First-principles data

Calculations on rhombohedral HgS2Te2Zn3 (R3m) with Stillinger-Weber (force field) yield an elastic constant C44 of 21.32 GPa, a Poisson's ratio (Hill average) of 0.359, a longitudinal speed of sound in a polycrystal of 4.551 km/s, a transverse speed of sound in a polycrystal of 2.136 km/s and an elastic Debye temperature of 244.9 K.
With SevenNet-0 (machine-learned potential), we obtain for Hf4FeGa (P4/mcc) an elastic constant C44 of 22.75 GPa, a Poisson's ratio (Hill average) of 0.396, a longitudinal speed of sound in a polycrystal of 3.531 km/s, a transverse speed of sound in a polycrystal of 1.467 km/s and an elastic Debye temperature of 184.4 K.
Calculations on tetragonal In4NSb3 (I-42m) with PET-OMAD-S (machine-learned potential) yield an elastic constant C44 of 27.68 GPa, a Poisson's ratio (Hill average) of 0.321, a longitudinal speed of sound in a polycrystal of 3.668 km/s, a transverse speed of sound in a polycrystal of 1.883 km/s and an elastic Debye temperature of 205.7 K.
With MACE-MPA-0 (machine-learned potential), we obtain for rhombohedral Al7As2P5 (R3m) an elastic constant C44 of 36.25 GPa, a Poisson's ratio (Hill average) of 0.305, a Vickers hardness (empirical estimate) of 6.208 GPa, a longitudinal speed of sound in a polycrystal of 7.325 km/s, a transverse speed of sound in a polycrystal of 3.877 km/s and an elastic Debye temperature of 464.7 K.
Calculations on tetragonal AuBaP (I-4m2) (on the lattice of SrAuP) with PET-OMat-S (machine-learned potential) yield an elastic constant C44 of 33.24 GPa, a Poisson's ratio (Hill average) of 0.316, a longitudinal speed of sound in a polycrystal of 3.999 km/s, a transverse speed of sound in a polycrystal of 2.076 km/s and an elastic Debye temperature of 240.6 K.
With GGA-PBEsol, we obtain for cubic Ag3HfS4Tl (P-43m) an elastic constant C44 of 1.86 GPa, a Poisson's ratio (Hill average) of 0.434 and a longitudinal speed of sound in a polycrystal of 2.888 km/s.
Calculations on trigonal Al3AsInSb3 (P3m1) with PET-OMat-S (machine-learned potential) yield an elastic constant C44 of 22.36 GPa, a Poisson's ratio (Hill average) of 0.269, a Vickers hardness (empirical estimate) of 3.987 GPa, a longitudinal speed of sound in a polycrystal of 4.359 km/s, a transverse speed of sound in a polycrystal of 2.452 km/s and an elastic Debye temperature of 261.2 K.
Calculations on rhombohedral Cd5Mg2S5Se2 (R3m) with PET-OMAD-S (machine-learned potential) yield an elastic constant C44 of 39.55 GPa, a Poisson's ratio (Hill average) of 0.282, a longitudinal speed of sound in a polycrystal of 4.680 km/s, a transverse speed of sound in a polycrystal of 2.578 km/s and an elastic Debye temperature of 316.0 K.
With PET-OMat-S (machine-learned potential), we obtain for trigonal Al3As2In3P4 (P3m1) an elastic constant C44 of 31.31 GPa, a Poisson's ratio (Hill average) of 0.269, a Vickers hardness (empirical estimate) of 5.301 GPa, a longitudinal speed of sound in a polycrystal of 5.301 km/s, a transverse speed of sound in a polycrystal of 2.978 km/s and an elastic Debye temperature of 340.0 K.
Calculations on tetragonal BaFeLaMg2 (P4/mmm) with SevenNet-l3i5 (machine-learned potential) yield an elastic constant C44 of 2.60 GPa, a Poisson's ratio (Hill average) of 0.359, a longitudinal speed of sound in a polycrystal of 3.413 km/s, a transverse speed of sound in a polycrystal of 1.602 km/s and an elastic Debye temperature of 172.6 K.
With r²SCAN, we obtain for SeO3 (R-3c) an elastic constant C44 of 217.8 GPa, a Poisson's ratio (Hill average) of 0.120, a longitudinal speed of sound in a polycrystal of 7.827 km/s, a transverse speed of sound in a polycrystal of 5.143 km/s and an elastic Debye temperature of 790.5 K.
Calculations on tetragonal RuScSn5 (P4/mmm) with PET-OMat-S (machine-learned potential) yield an elastic constant C44 of 8.14 GPa, a Poisson's ratio (Hill average) of 0.436, a longitudinal speed of sound in a polycrystal of 3.315 km/s, a transverse speed of sound in a polycrystal of 1.119 km/s and an elastic Debye temperature of 132.5 K.
Calculations on ZrIr2Pd (P4/mmm) with PET-OMAD-S (machine-learned potential) yield an elastic constant C44 of 157.8 GPa, a Poisson's ratio (Hill average) of 0.264, a longitudinal speed of sound in a polycrystal of 5.145 km/s, a transverse speed of sound in a polycrystal of 2.913 km/s and an elastic Debye temperature of 388.6 K.
Calculations on trigonal CGe3PbSi3 (P3m1) with PET-OMAD-S (machine-learned potential) yield an elastic constant C44 of 36.47 GPa, a Poisson's ratio (Hill average) of 0.254, a longitudinal speed of sound in a polycrystal of 5.071 km/s, a transverse speed of sound in a polycrystal of 2.912 km/s and an elastic Debye temperature of 352.1 K.
Calculations on hexagonal Al2PtSc6 (P-62m) with MACE-MPA-0 (machine-learned potential) yield an elastic constant C44 of 39.07 GPa, a Poisson's ratio (Hill average) of 0.300, a longitudinal speed of sound in a polycrystal of 4.807 km/s, a transverse speed of sound in a polycrystal of 2.570 km/s and an elastic Debye temperature of 308.1 K.
Calculations on trigonal AsIn6N4P (P3m1) with PET-OMAD-S (machine-learned potential) yield an elastic constant C44 of 26.69 GPa, a Poisson's ratio (Hill average) of 0.348, a Vickers hardness (empirical estimate) of 4.686 GPa, a longitudinal speed of sound in a polycrystal of 4.611 km/s, a transverse speed of sound in a polycrystal of 2.226 km/s and an elastic Debye temperature of 280.2 K.
Calculations on Au2PdSn4 (R-3m) with PET-OMAD-S (machine-learned potential) yield an elastic constant C44 of 15.68 GPa, a Poisson's ratio (Hill average) of 0.400, a longitudinal speed of sound in a polycrystal of 3.227 km/s, a transverse speed of sound in a polycrystal of 1.317 km/s and an elastic Debye temperature of 157.2 K.
Calculations on XeF4 (I4/m) with PET-MAD-S 1.6+D3(BJ) (machine-learned potential) yield an elastic constant C44 of 2.66 GPa and a Poisson's ratio (Hill average) of 0.343.
Calculations on rhombohedral AlCuSeTe (R3m) with PET-OMat-S (machine-learned potential) yield an elastic constant C44 of 16.37 GPa, a Poisson's ratio (Hill average) of 0.375, a longitudinal speed of sound in a polycrystal of 3.829 km/s, a transverse speed of sound in a polycrystal of 1.714 km/s and an elastic Debye temperature of 195.9 K.
With EAM (force field), we obtain for Ti5Ta (P-62m) an elastic constant C44 of 32.57 GPa, a Poisson's ratio (Hill average) of 0.369, a longitudinal speed of sound in a polycrystal of 4.804 km/s, a transverse speed of sound in a polycrystal of 2.188 km/s and an elastic Debye temperature of 281.3 K.
With PET-MAD-S 1.6 (machine-learned potential), we obtain for rhombohedral As2In5N2P (R3m) an elastic constant C44 of 27.57 GPa, a Poisson's ratio (Hill average) of 0.319, a Vickers hardness (empirical estimate) of 4.795 GPa, a longitudinal speed of sound in a polycrystal of 4.518 km/s, a transverse speed of sound in a polycrystal of 2.330 km/s and an elastic Debye temperature of 276.2 K.
Calculations on YAgPb (P63/mmc) with SevenNet-0 (machine-learned potential) (remark: doubtful: it relaxed to a cell whose proportions differ from the given one's by over 8%) yield an elastic constant C44 of 20.97 GPa, a Poisson's ratio (Hill average) of 0.368, a longitudinal speed of sound in a polycrystal of 3.188 km/s, a transverse speed of sound in a polycrystal of 1.457 km/s and an elastic Debye temperature of 168.3 K.
With MACE-MPA-0 (machine-learned potential), we obtain for rhombohedral In5N3P2 (R3m) an elastic constant C44 of 28.00 GPa, a Poisson's ratio (Hill average) of 0.317, a Vickers hardness (empirical estimate) of 5.220 GPa, a longitudinal speed of sound in a polycrystal of 4.785 km/s, a transverse speed of sound in a polycrystal of 2.475 km/s and an elastic Debye temperature of 304.1 K.
Calculations on In8As7Sb (P-4m2) with r²SCAN yield an elastic constant C44 of 35.80 GPa, a Poisson's ratio (Hill average) of 0.288, a Vickers hardness (empirical estimate) of 4.068 GPa, a longitudinal speed of sound in a polycrystal of 4.043 km/s, a transverse speed of sound in a polycrystal of 2.206 km/s and an elastic Debye temperature of 237.5 K.
With SevenNet-l3i5 (machine-learned potential), we obtain for tetragonal GaNi5Si (P4/mmm) an elastic constant C44 of 74.50 GPa, a Poisson's ratio (Hill average) of 0.371, a longitudinal speed of sound in a polycrystal of 5.483 km/s, a transverse speed of sound in a polycrystal of 2.480 km/s and an elastic Debye temperature of 364.9 K.
Calculations on LiUO3 (R-3c) with SevenNet-l3i5 (machine-learned potential) yield an elastic constant C44 of 58.52 GPa, a Poisson's ratio (Hill average) of 0.318, a longitudinal speed of sound in a polycrystal of 4.978 km/s, a transverse speed of sound in a polycrystal of 2.572 km/s and an elastic Debye temperature of 363.1 K.
Calculations on FePdNi6 (P4/mmm) with PET-OMat-S (machine-learned potential) yield an elastic constant C44 of 122.8 GPa, a Poisson's ratio (Hill average) of 0.300, a longitudinal speed of sound in a polycrystal of 5.663 km/s, a transverse speed of sound in a polycrystal of 3.026 km/s and an elastic Debye temperature of 445.7 K.
With MACE-MPA-0 (machine-learned potential), we obtain for rhombohedral AgAl4CoRh2 (R-3m) an elastic constant C44 of 55.45 GPa, a Poisson's ratio (Hill average) of 0.335, a longitudinal speed of sound in a polycrystal of 5.782 km/s, a transverse speed of sound in a polycrystal of 2.880 km/s and an elastic Debye temperature of 401.8 K.
Calculations on Sb2S2Se (R-3m) with PET-MAD-S 1.6+D3(BJ) (machine-learned potential) yield an elastic constant C44 of 22.32 GPa and a Poisson's ratio (Hill average) of 0.264.
With SevenNet-0 (machine-learned potential), we obtain for trigonal Al3Co2Ni (P3m1) an elastic constant C44 of 38.11 GPa, a Poisson's ratio (Hill average) of 0.359, a longitudinal speed of sound in a polycrystal of 5.996 km/s, a transverse speed of sound in a polycrystal of 2.814 km/s and an elastic Debye temperature of 395.5 K.
With r²SCAN, we obtain for V2Mn3CoSn2 (R3m) an elastic constant C44 of 109.3 GPa, a Poisson's ratio (Hill average) of 0.279, a longitudinal speed of sound in a polycrystal of 6.414 km/s, a transverse speed of sound in a polycrystal of 3.549 km/s and an elastic Debye temperature of 498.9 K.
Calculations on MgHg3SeTe3 (P3m1) with PET-MAD-S 1.6 (machine-learned potential) yield an elastic constant C44 of 9.08 GPa, a Poisson's ratio (Hill average) of 0.367, a longitudinal speed of sound in a polycrystal of 2.846 km/s, a transverse speed of sound in a polycrystal of 1.305 km/s and an elastic Debye temperature of 135.5 K.